First-principles data

DFT-r2SCAN gives antipolar orthorhombic (Pbca) HfO2 doped with 6.25 cat.% Si (+3% biaxial strain relative to the polar phase's (111) plane, lowest-energy orientation for this phase, one Hf30Si2O64 SQS cell) (remark: not checked against measurements) a ΔE relative to the m-phase film of 96.2 meV per formula unit.

r²SCAN-D4//ωB97X-D3(BJ) gives the gas-phase abstraction SiH(CH3)3 + OH → Si(CH3)3 + H2O an enthalpy of reaction at 298 K of -101.3 kJ mol⁻¹.

ωB97M-V/SMD//B3LYP-D4 gives the aqueous cleavage of the Si-O bond of Si(OH)2(O⁻)-OSiH3 (a cluster model of SiO2 in an alkali) by water (associative mechanism, in pure water, 3 extra water molecules treated explicitly) (remark: this method missed its lab check; the change with temperature is unreliable) a maximum Gibbs energy rise from the reactants or any minimum to a later transition state at 80 °C of 53.4 kJ mol⁻¹, a base-10 logarithm of the per-bond Eyring rate (s⁻¹) in neat water at 80 °C of 5.0, a maximum Gibbs energy rise from the reactants or any minimum to a later transition state at 160 °C of 59.4 kJ mol⁻¹ and a base-10 logarithm of the per-bond Eyring rate (s⁻¹) in neat water at 160 °C of 5.8.

RPBE//rev-vdW-DF2 gives Al/Co-terminated CoAl(110) with adsorbed AlH2F (remark: the same calculation in rev-vdW-DF2 missed its lab check on binding energies) an adsorption Gibbs free energy ΔG_ads(T, p) at T = 200 °C and p = 10 Pa, harmonic approximation of -1.75 eV, an adsorption Gibbs free energy ΔG_ads(T, p) at T = 300 °C and p = 10 Pa, harmonic approximation of -1.52 eV and an adsorption Gibbs free energy ΔG_ads(T, p) at T = 400 °C and p = 10 Pa, harmonic approximation of -1.28 eV.

DFT-r2SCAN gives an O atom (bonded to 1 Ga and 3 Zn; 3.24 Å from the defect) at an O vacancy (charge +2; the missing O was bonded to 1 Ga and 2 Zn; nearest metals Zn at 2.4 Å, Zn at 2.6 Å, Ga at 2.8 Å, Ga at 3.4 Å and Ga at 3.4 Å) in amorphous In-Ga-Zn-O (In:Ga:Zn = 1:3:2) (remark: such values missed their lab check; a learned potential made the glass) an electric quadrupole coupling constant C_Q of the O-17 nucleus of 2.04 MHz and a quadrupolar asymmetry parameter ηQ of 0.80.

HSE06-D3//r²SCAN+rVV10 predicts that SiH4 on 4H-SiC(0001) terminated by one H atom per surface Si atom (molecularly adsorbed at 1.02 per nm²) (remark: not checked against measurements) has an adsorption energy E_ads (negative = exothermic) of -0.21 eV.

r²SCAN+rVV10 gives the reaction Hf(NMe2)4 → C8H23HfN4* + H* (by C-H scission; Hf(NMe2)4 = tetrakis(dimethylamido)hafnium) at a full inhibitor layer of butanal (bound by butanal → C4H7O* + ½ H2; 4.0 per nm²), less one molecule per cell, on clean W(110) (supercell area of 1.48 nm²) a transition-state Bader charge of the reacting W atom of 0.24 e, a transition-state Bader charge of the reacting C atom of 0.28 e and a transition-state Bader charge of the reacting H atom of -0.21 e.

HSE06 on r²SCAN geometries gives a Ga atom (bonded to 4 O; 2.87 Å from the defect) at interstitial H (charge +1; as a hydroxyl; nearest metals Zn at 2.5 Å, In at 2.6 Å, In at 2.6 Å, In at 2.7 Å and Ga at 2.9 Å) in underdense amorphous InGaZnO4 of density 5.53 g/cm³ (remark: such values missed their lab check; a learned potential made the glass) a ⁷¹Ga quadrupolar coupling constant C_Q of 15.9 MHz.

DFT-r2SCAN predicts that the Mg_In defect in ZB indium phosphide (charge state -1) (remark: such values missed their lab check, which had only other elements; one k-point can split like atoms by about 0.3 eV) has a P 2p core-electron binding energy shift ΔCEBE referenced to defect-free bulk (initial-state model, mean of 4 atoms at a distance of 2.5 Å from the defect centre) of -0.69 eV and an In 3d core-electron binding energy shift ΔCEBE referenced to defect-free bulk (initial-state model, mean of 11 atoms at a distance of 4.1 Å from the defect centre) of -0.28 eV.

RPBE gives the Si adatom on the mixed Lu/Si-terminated LuSi(001) surface (CrB structure) (unreconstructed) (remark: the same calculation in r2SCAN missed its lab check on pure metals' adatoms; this ideal face wouldn't be stable in equilibrium) a migration barrier parallel to [100] of 1.37 eV and a diffusion barrier Em perpendicular to [100] of 1.65 eV.

r²SCAN+rVV10 gives tetrakis(dimethylamido)hafnium adsorbed on a full inhibitor layer of 1-hexyne (bound by BuCCH → C6H9* + ½ H2; 6.3 per nm²) on clean Ru(0001) (supercell area of 1.57 nm²) a shortest Hf–H distance between the molecule and an inhibitor (Hf in the molecule, H in the inhibitor) of 3.42 angstrom, a Δz of the precursor's Hf from the undisturbed layer's top heavy atom, positive above it of 4.1 angstrom and a Bader charge of the adsorbate of 0.01 e.

transition-state theory on HSE06-D3(BJ)//r²SCAN+rVV10 predicts that the reaction O-[C3H9Si]* + ZnEt2 → O-ZnEt* + [C3H9Si]Et (ZnEt2 = diethylzinc) at a full inhibitor layer of (dimethylamino)trimethylsilane (bound by SiMe3(NMe2) + H* → SiC3H9* + C2H7N; 2.8 per nm²) on amorphous SiO2 with 4.1 OH per nm² (1.45 nm² cell, gas at 10 Pa) (remark: not checked against measurements; one patch of a glass that a learned potential made; the slab has a lower form; with estimated vibrations) has a log10(net TOF / s⁻¹) at 150 °C, without competing reactions of -20.2, a log10(net TOF / s⁻¹) at 250 °C, without competing reactions of -16.7 and a log10(net TOF / s⁻¹) at 350 °C, without competing reactions of -14.2.